TaSr₂NO₃ (space group Cmcm, No. 63), -3.6% biaxial strain parallel to (010)
functional: LMBJ
computed Eg: 2.02 eV

NaO (space group C2/m)
functional: HSE06
computed Eg: 4.01 eV

SnAgBaNaS₄ (space group I4̄, No. 82)
functional: HISS
computed Eg: 2.75 eV

Al₅InSb₆ (space group P3m1, No. 156)
functional: HSE06
computed Eg: 1.20 eV

KCsH₂S₂ (space group Pm, No. 6)
functional: HSE06
computed Eg: 4.08 eV

GaAl6As7 (space group I-4m2)
functional: LDA
computed Eg: 1.29 eV

K₃ClBr₂ (space group P3̄m1, No. 164)
functional: r²SCAN
computed Eg: 5.15 eV

YCuOS (space group P4/nmm)
functional: HSE06
computed Eg: 2.92 eV

TiSnSi₂O₇ (space group C2, No. 5)
functional: PBEsol
computed Eg: 1.63 eV

Zn₄SSe₂Te (space group Pmm2, No. 25), sheared by +3.6% between the [100] and [010] axes
functional: WC
computed Eg: 0.82 eV

In₂CoSc₃ (space group P4/mmm, No. 123), -1.2% biaxial strain parallel to (110)
functional: HSE06
computed Eg: 0.00 eV

CaBa₂Se₃ (space group P3̄m1, No. 164)
functional: GLLB-SC
computed Eg: 3.86 eV

TiCdCu₂S₂Te₂ (space group Fmm2, No. 42), pressurized to 2 GPa
functional: HSE12s
computed Eg: 1.03 eV

CdI2-type VI₂, under uniaxial strain of -1.5% in the [11̄00] direction
functional: HSE06+D3
computed Eg: 3.51 eV

CsIF6 (space group R-3m)
functional: PBEsol
computed Eg: 3.97 eV

BiSbV₂O₈ (space group P2, No. 3)
functional: HSE06
computed Eg: 3.65 eV

Cu₂TaTi (space group Pmmm, No. 47), with the lattice vectors of TiTaAl₂
functional: PBEsol
computed Eg: 0.00 eV

BiScO₃ (space group Cc, No. 9), -1.5% biaxial strain parallel to (001)
functional: HSE06
computed Eg: 3.95 eV

MoHfS₃Te (space group P3m1, No. 156), pressurized to 4 GPa
functional: PBEsol+DMFT
computed Eg: 0.00 eV

ZnO, +1.6% (112̄0) biaxial strain, out-of-plane dimension fixed
functional: HSE06
computed Eg: 2.23 eV
experiment: unstrained ZnO (wurtzite, P63mc): band gap = 3.37 eV (bulk)

wolframite-type VInO₄
functional: optB86b-vdW
computed Eg: 1.62 eV

YMg₆Ca (space group P6̄m2, No. 187)
functional: HSE06
computed Eg: 0.00 eV

Al₂MgO₄ spinel (space group Fd3̄m, No. 227), under uniaxial strain of -1.2% in the [111] direction
functional: RS-DDH
computed Eg: 8.80 eV

Ga₂Li₂Se₃Te (space group C2, No. 5), +2% biaxial strain parallel to (010)
functional: WC
computed Eg: 1.84 eV